First-principles data

| Formula | System | Method | Remark | E_seg (vs. middle of the film, negative = favorable) [eV per Ti] |
|---|---|---|---|---|
| m-ZrO2 (111) slab in vacuum (P21/c, 6 cation layers) | bare, doped with 1 Ti for Zr per 49 Å² cell, dopants in the second cation layer | LDA on r2SCAN+rVV10 geometries | the same calculation in r2SCAN+rVV10 missed its lab check | -0.149 |